Computed values

amorphous SiO₂ with a free OH coverage of 1.4 per nm², ligand transfer O* + SF4 → O-SF3* + F*, which hands F to a top Si atom (originally bonded to 4 O), cell area 1.45 nm² by rev-vdW-DF2//r2SCAN+rVV10 (remark: not checked against measurements; one patch of a glass that a learned potential made; the site is in a strained three-membered ring; the surface is metastable, as it has a lower form) -> activation barrier relative to the adsorbed state 0.61 eV, apparent activation barrier relative to the separated reactants 0.18 eV, highest overall barrier between any state and a later state on the energy profile 0.61 eV
stepped Si(001)-(2×1) with nonrebonded SB steps, H-terminated except at the reaction site, reaction SiH3Cl(g) → SiH2Cl* + H* (dissociative adsorption) at two neighbouring atoms of a step's edge (bare Si and bare Si), surface supercell of 4.73 nm² by r2SCAN+rVV10 (remark: this method missed its lab check on barriers; a spin crossing wasn't calculated; its electronic state is in doubt) -> activation barrier relative to the adsorbed state 0.19 eV, relative energy of the transition state (zero = separated reactants) -0.10 eV, activation energy of the reverse reaction 2.28 eV, energetic span δE, max(Ej − Ei) with state j after state i 0.19 eV